Calculated properties

Compound; Space group; Case; Method; Remark; Result
D024 TiPt3; P63/mmc; Hf substituting for Pt (site 1 of 2), 1 in 24; DFT (PBEsol); -; density of states within about 0.4 eV of the Fermi energy 0.582 states/eV per atom
BiMgO6Rh2; R3; neutral oxygen vacancy (3-fold site), 40 atoms per supercell; DFT (LDA); doubtful: the average over energy may be far from the value at the Fermi level itself, and can even change the other way; density of states within about 0.4 eV of the Fermi energy 0.349 states/eV per atom
FeGe3Mn4; P-31m; -; hybrid DFT (HSE06); -; "density of states within about 0.4 eV of the Fermi energy 0.292 states/eV per atom; spin polarization P close to the Fermi level -21.39 %; maximum site-projected spin moment 3.803 Bohr magnetons"
S6TaZr2; -; neutral tantalum-on-zirconium antisite defect in a sheet, 27 atoms per supercell; DFT (PBEsol); doubtful: this method may have relaxed the cell to another structure than the given one; density of states within about 0.4 eV of the Fermi energy 0.424 states/eV per atom
Sn3Ge2; C2; -; hybrid DFT (HSE06); -; density of states within about 0.4 eV of the Fermi energy 0.044 states/eV per atom
HfSbY; P4/nmm; neutral interstitial hydrogen atom, 24 atoms per supercell; revTPSS; -; density of states within about 0.4 eV of the Fermi energy 0.722 states/eV per atom
Ti6BP2; P-62m; neutral H interstitial, 27-atom cell; TM; -; density of states within about 0.4 eV of the Fermi energy 0.469 states/eV per atom
L12 trinickel silicide; -; substitutional platinum impurity at the nickel site, on 1 of 24 sublattice sites; HSEsol; -; density of states within about 0.4 eV of the Fermi energy 0.374 states/eV per atom
AlInZr2; P4/mmm; substitutional cadmium impurity at the aluminum site, on 1 of 8 sublattice sites; r2SCAN+SOC; -; density of states within about 0.4 eV of the Fermi energy 0.634 states/eV per atom
Ge2PdRhSr; P4/nmm; neutral rhodium vacancy, 30 atoms per supercell; hybrid DFT (HSE06); -; density of states within about 0.4 eV of the Fermi energy 0.380 states/eV per atom
CGe3Si; C2/m; substitutional phosphorus impurity at the carbon site, on 1 of 6 sublattice sites; DFT (PBEsol); -; density of states within about 0.4 eV of the Fermi energy 0.108 states/eV per atom
Sn5Ge7; P-4m2; -; optB88-vdW; -; density of states within about 0.4 eV of the Fermi energy 0.119 states/eV per atom